[PBEsol ΔSCF on r²SCAN+rVV10 geometries] amorphous HfO2 surface with OH at an areal density of 6.7 nm⁻², C atom (bonded to 3 H and Ga; one of 3 alike) of intact adsorbed GaMe3, θ = 0.84 nm⁻² (remark: not checked against measurements; one small patch, and a learned potential made the glass): core-level C 1s binding-energy shift (relative to C bonded to 3 H and Ga in gaseous GaMe3) = -2.15 eV
[r²SCAN+rVV10] amorphous InGaZnO4 with 6.0 oxygen atoms per nm² of its clean surface exchanged for bromine at 2 Br per O, surface unit cell of 1.16 nm² (remark: a rebuilt layer, which a real surface needn't reach; one patch of a glass that a learned potential made): mean Bader charge before the modification (lifted surface In bonded to 3 Br of the added atoms) = 1.84 e, mean Bader charge after the modification (lifted surface In bonded to 3 Br of the added atoms) = 1.57 e, mean length of the intact back bonds to O before the modification (lifted surface In bonded to 3 Br of the added atoms) = 2.001 Å, mean length of the intact back bonds to O after the modification (lifted surface In bonded to 3 Br of the added atoms) = 2.050 Å
[ωB97M-V/C-PCM//B3LYP-D4] HF2⁻-mediated Si–N bond breaking in the Si(NHSiH3)(NH2)2-NHSiH3 cluster model of silicon nitride in water, 3 additional explicit waters, etchant concentration 1 mol/L, associative mechanism, alternative to the lowest-energy path located (remark: this method missed its lab check; ωB97M-V's Si-N barriers are far below those from measured etch rates): Gibbs energy barrier at 25 °C (largest rise from the reactants or any minimum reached first) = 73.6 kJ/mol
[HSE06] SrIn2 (P63/mmc), r2SCAN structure: mean Fermi velocity = 6.11 ×10⁵ m/s